With r²SCAN, we obtain for Zn2SnO4 (P4122) with 3.12% of the Zn atoms replaced by In (7.7×10²⁰ cm⁻³) (periodic array of neutral dopants, site beside 6 O, at the undoped r2SCAN lattice, site symmetry 2) (remark: not checked against measurements; another form is close in energy, and other methods may prefer it) a mean In nearest-neighbour bond length of 2.159 angstrom, a smallest first-neighbour distance around indium of 2.113 angstrom, a longest bond length around In of 2.213 angstrom, an In off-centering distance of 0.00 angstrom, an average distance from the original host atom to its nearest neighbors before substitution of 2.123 angstrom and a direction-averaged linear strain of the lattice at zero stress of 0.305 %.